First-principles data

Crystal & Symmetry & Functional & Cell parameter a [Å] & Lattice constant c [Å] & Volumetric mass density [g/cm³] & Nearest-neighbor distance averaged over all atoms [Å] \\
\hline
SnSiO4 & P63mc & r²SCAN & 5.737 & 9.349 & 2.627 & 1.657 \\